Computed values

According to r²SCAN0, TlB2F7 in C2 has a formation energy of -2.99 eV atom⁻¹. According to r2SCAN meta-GGA, Ni2RhB in Cmcm has a formation energy of -0.22 eV atom⁻¹. At the r²SCAN+rVV10 level, Cs3KHgSe3 in P-62c shows a formation energy of -1.10 eV atom⁻¹. According to r2SCAN meta-GGA, Na2BaMnO4F in I4/mcm has a formation energy of -2.43 eV atom⁻¹. According to vdW-DF3-opt2, Sr2CdBr6 in R-3m has a formation energy of -1.69 eV atom⁻¹. At the r²SCAN+U+rVV10 level, Mn4NCl5 in R3 shows a formation energy of -1.27 eV atom⁻¹. According to r2SCAN meta-GGA, Li8Bi2O7 in C2/m has a formation energy of -1.74 eV atom⁻¹. At the DFT (PBE) level, KH4F5 in I41/a shows a formation energy of -1.91 eV atom⁻¹. At the r²SCAN+U+rVV10 level, MoSiI2Br5 in P2_1 shows a formation energy of -0.75 eV atom⁻¹. At the r²SCAN+U level, MnGeO2(OH)2 in Fdd2 shows a formation energy of -1.61 eV atom⁻¹. According to r2SCAN meta-GGA, NaLa2PS2 in P6_3/mmc has a formation energy of -2.00 eV atom⁻¹. At the r²SCAN+U level, chromium difluoride in P2_1/c shows a formation energy of -2.69 eV atom⁻¹. In the lab, it shows a formation enthalpy of -181 kcal/mol, or -2.616 eV/atom (single crystal, 298 K). According to r2SCAN meta-GGA, VW8Os in I4/mmm has a formation energy of -0.02 eV atom⁻¹. According to r2SCAN meta-GGA, HfZr2NbAl3 in P-6m2 has a formation energy of -0.42 eV atom⁻¹. According to r2SCAN meta-GGA, KNa2N in Fm-3m has a formation energy of 0.47 eV atom⁻¹. At the r2SCAN meta-GGA level, Al2Cr4S7 in P1 shows a formation energy of -1.00 eV atom⁻¹. At the DFT (PBE) level, BaNi2Ru2B4 in P-4 shows a formation energy of -0.24 eV atom⁻¹. At the r²SCAN+U level, Sr2CoSbO6 in P-1 shows a formation energy of -2.29 eV atom⁻¹. According to DFT (PBE), K3NaSe in Pm-3m has a formation energy of -0.58 eV atom⁻¹. According to r2SCAN meta-GGA, Th3FeSb5 in P63/mcm has a formation energy of -0.74 eV atom⁻¹. According to r2SCAN meta-GGA, Ta4NbAs2P3 in P6_3/mmc has a formation energy of -0.87 eV atom⁻¹. According to r2SCAN meta-GGA, zinc disulfate in P2_1/c has a formation energy of -1.42 eV atom⁻¹. At the r²SCAN+rVV10 level, PtSnI6 in R3 shows a formation energy of -0.29 eV atom⁻¹. At the r²SCAN+U level, UVF6 in Fm-3m shows a formation energy of -3.60 eV atom⁻¹.